DFT results

Calculations on HfNiGa in P-62m with r2SCAN, for the best-conducting or the mean polarisation (remark: above a zero of ε1 at 0.86 eV that is too damped to count) yield a lowest plasmon resonance energy (max-conductivity or avg. polarization) of 17.03 eV.
With DFT (r2SCAN), we obtain for monoclinic ordered Hf1.5Zr0.5N in Pm a line resistivity at 8 nm linewidth and 300 K (square cross-section, r2SCAN) of 26.1 micro-ohm cm.
Calculations on monoclinic Na2ZrS3 in C2/m with Boltzmann equation in r2SCAN+rVV10 yield a coherence fraction κ_C/(κ_P + κ_C) at room temperature from r2SCAN BTE calculations of 11.98 %, a max-to-min anisotropy ratio of the phonon thermal conductivity at room temperature from r²SCAN BTE calculations of 1.66, a worst-direction phonon thermal conductivity k_ph at room temperature (Boltzmann transport, r2SCAN) of 1.86 W/mK, a mean ratio of phonon line width to phonon frequency at room temperature (DFT-BTE, r2SCAN) of 2.74 % and a directionally averaged lattice thermal conductivity κ_L at room temperature from the r2SCAN phonon BTE of 2.52 W/mK.
With hybrid DFT (HSE06), we obtain for orthorhombic BaY2MgO5 in Immm a V/N of 13.7 Å³ per atom.
Calculations on tetragonal HfNi2B2 in I4/mmm with DFT (r2SCAN) yield a modulus of rigidity (G) of 158 GPa and an elastic modulus (E) of 392 GPa.
Calculations on monoclinic AlTaO4 (aluminum tantalate) in C2/m with hybrid DFT (HSE06) yield a calculated E_g (direct) of 6.11 eV and a calculated E_g (with SOC) of 5.78 eV.
With DFT (r2SCAN), we obtain for cubic YbBr2 (ytterbium(II) bromide) in Fm-3m a bulk modulus K of 37 GPa.
Calculations on Ba2SrMoO6 in P21/c (bands: hse06, direction: fastest, kelvin: 300, field: 100, length: 50) with ensemble Monte Carlo (on r2SCAN's valleys corrected by HSE06) (remark: with couplings borrowed from higher states) yield a longitudinal electron mobility (∥ E, Monte Carlo) of 36 cm²/(V s).
With Ziman's formula (on r2SCAN's electron-phonon coupling, with PBEsol's spin-orbit correction), we obtain for tetragonal NaPtGe2As in I4mm (spin-orbit: if heavy) a phonon-limited TCR at room temperature (r2SCAN, including any SOC correction) of 0.351 % per K.
Calculations on cubic Cd3BeS4 in P-43m (carriers: holes) with PBEsol, with the gap widened to HSE06's yield a high-frequency dielectric constant with the band gap corrected to the HSE06 value of 5.2 and a static relative permittivity ε_r with the bandgap opened to match HSE06 of 8.9.
With r2SCAN+rVV10, we obtain for LiSr3Tl in Pmmn a density ρ of 4.01 g cm⁻³, an energy relative to competing phases of 43 meV atom⁻¹, an atomisation energy per atom of 2.18 eV per atom and a total density of states (TDOS) at E_F of 0.65 per eV per atom.
With hybrid DFT (HSE06), we obtain for trigonal SrMg2Bi2 in P-3m1 a calculated E_g of 1.06 eV.